Computed values

crystal & space group & theory & remark & result \\
\hline
rubidium sodium sulfide (RbNaS) & P-6m2, No. 187 & MACE-MPA-0 (machine-learned potential) & - & second-order elastic constant C$_{44}$ 6.43 GPa; Poisson's ratio (Voigt–Reuss–Hill average) 0.303; longitudinal wave velocity of the polycrystalline aggregate 3.592 km s⁻¹; transverse acoustic velocity v$_{T}$ in polycrystalline form 1.909 km s⁻¹; Debye temperature from elastic constants 203.2 K \\
strontium silver rhodium hydride (SrAgRhH$_{6}$) & F-43m, No. 216 & PBEsol & - & second-order elastic constant C$_{44}$ 23.39 GPa; Poisson's ratio (Voigt–Reuss–Hill average) 0.307; longitudinal wave velocity of the polycrystalline aggregate 3.989 km s⁻¹; transverse acoustic velocity v$_{T}$ in polycrystalline form 2.105 km s⁻¹; Debye temperature from elastic constants 324.1 K \\
silver cadmium gallium selenide (AgCd$_{2}$GaSe$_{4}$) & I-42m, No. 121 & PET-OMAD-S (machine-learned potential) & - & second-order elastic constant C$_{44}$ 23.87 GPa; Poisson's ratio (Voigt–Reuss–Hill average) 0.354; longitudinal wave velocity of the polycrystalline aggregate 3.660 km s⁻¹; transverse acoustic velocity v$_{T}$ in polycrystalline form 1.740 km s⁻¹; Debye temperature from elastic constants 196.3 K \\
cadmium mercury zinc telluride (Cd$_{2}$HgZnTe$_{4}$) & P-4m2, No. 115 & Stillinger-Weber (force field) & - & second-order elastic constant C$_{44}$ 20.60 GPa; Poisson's ratio (Voigt–Reuss–Hill average) 0.321; longitudinal wave velocity of the polycrystalline aggregate 3.292 km s⁻¹; transverse acoustic velocity v$_{T}$ in polycrystalline form 1.691 km s⁻¹; Debye temperature from elastic constants 176.8 K \\
magnesium mercury zinc sulfide (MgHgZn$_{3}$S$_{5}$) & R3m, No. 160 & PET-OMat-S+D3(BJ) (machine-learned potential) & - & second-order elastic constant C$_{44}$ 21.73 GPa; Poisson's ratio (Voigt–Reuss–Hill average) 0.336; longitudinal wave velocity of the polycrystalline aggregate 4.699 km s⁻¹; transverse acoustic velocity v$_{T}$ in polycrystalline form 2.335 km s⁻¹; Debye temperature from elastic constants 281.8 K \\
intermetallic Zr$_{4}$PdAg & P4/mmm, No. 123 & PET-OMat-S (machine-learned potential) & - & second-order elastic constant C$_{44}$ 58.35 GPa; Poisson's ratio (Voigt–Reuss–Hill average) 0.335; longitudinal wave velocity of the polycrystalline aggregate 4.502 km s⁻¹; transverse acoustic velocity v$_{T}$ in polycrystalline form 2.244 km s⁻¹; Debye temperature from elastic constants 272.1 K \\
intermetallic Y$_{3}$AgAl$_{5}$ & P-62m, No. 189 & PET-MAD-S 1.6 (machine-learned potential) & - & second-order elastic constant C$_{44}$ 62.92 GPa; Poisson's ratio (Voigt–Reuss–Hill average) 0.232; longitudinal wave velocity of the polycrystalline aggregate 5.493 km s⁻¹; transverse acoustic velocity v$_{T}$ in polycrystalline form 3.246 km s⁻¹; Debye temperature from elastic constants 387.2 K \\
intermetallic Rh$_{2}$Fe$_{3}$ & I4/mmm, No. 139 & PET-OMat-S (machine-learned potential) & - & second-order elastic constant C$_{44}$ 109.2 GPa; Poisson's ratio (Voigt–Reuss–Hill average) 0.326; longitudinal wave velocity of the polycrystalline aggregate 5.449 km s⁻¹; transverse acoustic velocity v$_{T}$ in polycrystalline form 2.771 km s⁻¹; Debye temperature from elastic constants 391.3 K \\
Mg$_{2}$Ti$_{2}$Au$_{2}$AgZn & P-4m2, No. 115 & PET-MAD-S 1.6 (machine-learned potential) & - & second-order elastic constant C$_{44}$ 55.55 GPa; Poisson's ratio (Voigt–Reuss–Hill average) 0.354; longitudinal wave velocity of the polycrystalline aggregate 4.037 km s⁻¹; transverse acoustic velocity v$_{T}$ in polycrystalline form 1.918 km s⁻¹; Debye temperature from elastic constants 250.3 K \\
Mg$_{2}$Cd$_{3}$SSe$_{4}$ & R3m, No. 160 & PET-MAD-S 1.6 (machine-learned potential) & - & second-order elastic constant C$_{44}$ 14.88 GPa; Poisson's ratio (Voigt–Reuss–Hill average) 0.350; longitudinal wave velocity of the polycrystalline aggregate 4.017 km s⁻¹; transverse acoustic velocity v$_{T}$ in polycrystalline form 1.931 km s⁻¹; Debye temperature from elastic constants 215.3 K \\
intermetallic RuRhCdSn & F-43m, No. 216 & HSE06 & - & second-order elastic constant C$_{44}$ 98.78 GPa; Poisson's ratio (Voigt–Reuss–Hill average) 0.294; longitudinal wave velocity of the polycrystalline aggregate 5.192 km s⁻¹; transverse acoustic velocity v$_{T}$ in polycrystalline form 2.803 km s⁻¹; Debye temperature from elastic constants 369.0 K \\
nickel zirconium oxide (NiZrO$_{3}$) & R-3, No. 148 & rigid-ion Morse (force field) & - & second-order elastic constant C$_{44}$ 54.29 GPa; maximum zone-centre vibrational frequency of the computational cell 789.2 cm⁻¹; Poisson's ratio (Voigt–Reuss–Hill average) 0.323; longitudinal wave velocity of the polycrystalline aggregate 6.660 km s⁻¹; transverse acoustic velocity v$_{T}$ in polycrystalline form 3.404 km s⁻¹; Debye temperature from elastic constants 499.4 K \\
RhPTe & P2$_{1}$3, No. 198 & r2SCAN & - & second-order elastic constant C$_{44}$ 78.43 GPa; Poisson's ratio (Voigt–Reuss–Hill average) 0.227; longitudinal wave velocity of the polycrystalline aggregate 5.860 km s⁻¹; transverse acoustic velocity v$_{T}$ in polycrystalline form 3.485 km s⁻¹; Debye temperature from elastic constants 433.8 K \\
Ba2CaSb2 & P-3m1 & PET-MAD-S 1.6 (machine-learned potential) & - & second-order elastic constant C$_{44}$ 17.75 GPa; Poisson's ratio (Voigt–Reuss–Hill average) 0.301; longitudinal wave velocity of the polycrystalline aggregate 3.230 km s⁻¹; transverse acoustic velocity v$_{T}$ in polycrystalline form 1.722 km s⁻¹; Debye temperature from elastic constants 165.8 K \\
CdZn$_{5}$S$_{3}$Se$_{3}$ & P3m1, No. 156 & Stillinger-Weber (force field) & - & second-order elastic constant C$_{44}$ 33.90 GPa; Poisson's ratio (Voigt–Reuss–Hill average) 0.298; longitudinal wave velocity of the polycrystalline aggregate 4.999 km s⁻¹; transverse acoustic velocity v$_{T}$ in polycrystalline form 2.681 km s⁻¹; Debye temperature from elastic constants 317.2 K \\
ScNbRuFe & F-43m & PBEsol & - & second-order elastic constant C$_{44}$ 69.96 GPa; Poisson's ratio (Voigt–Reuss–Hill average) 0.308; longitudinal wave velocity of the polycrystalline aggregate 6.192 km s⁻¹; transverse acoustic velocity v$_{T}$ in polycrystalline form 3.262 km s⁻¹; Debye temperature from elastic constants 442.2 K \\
hafnium titanium bismuth phosphide (Hf$_{3}$TiBi$_{2}$P$_{2}$) & P3m1, No. 156 & PET-OMAD-S (machine-learned potential) & - & second-order elastic constant C$_{44}$ 100.2 GPa; Poisson's ratio (Voigt–Reuss–Hill average) 0.279; longitudinal wave velocity of the polycrystalline aggregate 4.201 km s⁻¹; transverse acoustic velocity v$_{T}$ in polycrystalline form 2.326 km s⁻¹; Debye temperature from elastic constants 283.7 K \\
intermetallic ZrAuZn$_{4}$ & P6/mmm, No. 191 & PET-MAD-S 1.6 (machine-learned potential) & - & second-order elastic constant C$_{44}$ 41.16 GPa; Poisson's ratio (Voigt–Reuss–Hill average) 0.309; longitudinal wave velocity of the polycrystalline aggregate 4.265 km s⁻¹; transverse acoustic velocity v$_{T}$ in polycrystalline form 2.242 km s⁻¹; Debye temperature from elastic constants 297.3 K \\
KFe2IO6 & R3 & SevenNet-0 (machine-learned potential) & doubtful: the cell is unstable against strain in DFT & second-order elastic constant C$_{44}$ 6.54 GPa; Poisson's ratio (Voigt–Reuss–Hill average) 0.344 \\
VTa$_{3}$CN$_{3}$ & P3m1, No. 156 & SevenNet-l3i5 (machine-learned potential) & - & second-order elastic constant C$_{44}$ 113.7 GPa; Poisson's ratio (Voigt–Reuss–Hill average) 0.307; longitudinal wave velocity of the polycrystalline aggregate 6.383 km s⁻¹; transverse acoustic velocity v$_{T}$ in polycrystalline form 3.366 km s⁻¹; Debye temperature from elastic constants 510.9 K \\
Mg$_{2}$Hg$_{3}$STe$_{4}$ & R3m, No. 160 & PBEsol & - & second-order elastic constant C$_{44}$ 10.10 GPa; Poisson's ratio (Voigt–Reuss–Hill average) 0.366; longitudinal wave velocity of the polycrystalline aggregate 3.036 km s⁻¹; transverse acoustic velocity v$_{T}$ in polycrystalline form 1.394 km s⁻¹; Debye temperature from elastic constants 147.1 K \\
magnesium yttrium telluride (MgY$_{2}$Te$_{4}$) & R-3m, No. 166 & PET-MAD-S 1.6+D3(BJ) (machine-learned potential) & - & second-order elastic constant C$_{44}$ 11.57 GPa; Poisson's ratio (Voigt–Reuss–Hill average) 0.246 \\
CdZn4Te4S & I-4 & PET-MAD-S 1.6 (machine-learned potential) & - & second-order elastic constant C$_{44}$ 30.72 GPa; Poisson's ratio (Voigt–Reuss–Hill average) 0.298; longitudinal wave velocity of the polycrystalline aggregate 3.785 km s⁻¹; transverse acoustic velocity v$_{T}$ in polycrystalline form 2.029 km s⁻¹; Debye temperature from elastic constants 223.3 K \\
LaAgSeTe & R-3m, No. 166 & SevenNet-l3i5 (machine-learned potential) & - & second-order elastic constant C$_{44}$ 4.34 GPa; Poisson's ratio (Voigt–Reuss–Hill average) 0.424; longitudinal wave velocity of the polycrystalline aggregate 2.943 km s⁻¹; transverse acoustic velocity v$_{T}$ in polycrystalline form 1.071 km s⁻¹; Debye temperature from elastic constants 116.7 K \\
FePdNi & I4mm & EAM (force field) & - & second-order elastic constant C$_{44}$ 87.64 GPa; Poisson's ratio (Voigt–Reuss–Hill average) 0.375; longitudinal wave velocity of the polycrystalline aggregate 4.567 km s⁻¹; transverse acoustic velocity v$_{T}$ in polycrystalline form 2.042 km s⁻¹; Debye temperature from elastic constants 294.8 K \\
AgIn$_{3}$As$_{2}$Te$_{2}$ & P-4m2, No. 115 & r2SCAN & - & second-order elastic constant C$_{44}$ 23.98 GPa; Poisson's ratio (Voigt–Reuss–Hill average) 0.326; longitudinal wave velocity of the polycrystalline aggregate 3.606 km s⁻¹; transverse acoustic velocity v$_{T}$ in polycrystalline form 1.833 km s⁻¹; Debye temperature from elastic constants 194.3 K \\
Ti$_{4}$ZnSiC$_{2}$ & P-6m2, No. 187 & PET-OMat-S (machine-learned potential) & - & second-order elastic constant C$_{44}$ 73.50 GPa; Poisson's ratio (Voigt–Reuss–Hill average) 0.238; longitudinal wave velocity of the polycrystalline aggregate 7.240 km s⁻¹; transverse acoustic velocity v$_{T}$ in polycrystalline form 4.246 km s⁻¹; Debye temperature from elastic constants 589.8 K \\
Mg$_{2}$Zn$_{3}$S$_{3}$Te$_{2}$ & R3m, No. 160 & PET-OMAD-S (machine-learned potential) & - & second-order elastic constant C$_{44}$ 12.63 GPa; Poisson's ratio (Voigt–Reuss–Hill average) 0.348; longitudinal wave velocity of the polycrystalline aggregate 4.341 km s⁻¹; transverse acoustic velocity v$_{T}$ in polycrystalline form 2.096 km s⁻¹; Debye temperature from elastic constants 242.9 K \\
Hg5S3Te2 & I-4m2 & Stillinger-Weber (force field) & - & second-order elastic constant C$_{44}$ 22.66 GPa; Poisson's ratio (Voigt–Reuss–Hill average) 0.357; longitudinal wave velocity of the polycrystalline aggregate 3.089 km s⁻¹; transverse acoustic velocity v$_{T}$ in polycrystalline form 1.455 km s⁻¹; Debye temperature from elastic constants 160.1 K \\
copper cadmium gallium selenide (CuCd$_{2}$GaSe$_{4}$) & I-4, No. 82 & PET-MAD-S 1.6 (machine-learned potential) & - & second-order elastic constant C$_{44}$ 30.00 GPa; Poisson's ratio (Voigt–Reuss–Hill average) 0.337; longitudinal wave velocity of the polycrystalline aggregate 3.864 km s⁻¹; transverse acoustic velocity v$_{T}$ in polycrystalline form 1.917 km s⁻¹; Debye temperature from elastic constants 218.8 K \\
Ga$_{3}$AsSb$_{2}$ & P3m1, No. 156 & PET-OMAD-S (machine-learned potential) & - & second-order elastic constant C$_{44}$ 25.92 GPa; Poisson's ratio (Voigt–Reuss–Hill average) 0.266; empirically estimated Vickers hardness 4.410 GPa; longitudinal wave velocity of the polycrystalline aggregate 4.080 km s⁻¹; transverse acoustic velocity v$_{T}$ in polycrystalline form 2.305 km s⁻¹; Debye temperature from elastic constants 255.8 K \\
AgCuHgSnSe$_{4}$ & I-4, No. 82 & PBEsol & - & second-order elastic constant C$_{44}$ 24.60 GPa; Poisson's ratio (Voigt–Reuss–Hill average) 0.368; longitudinal wave velocity of the polycrystalline aggregate 3.513 km s⁻¹; transverse acoustic velocity v$_{T}$ in polycrystalline form 1.607 km s⁻¹; Debye temperature from elastic constants 182.8 K \\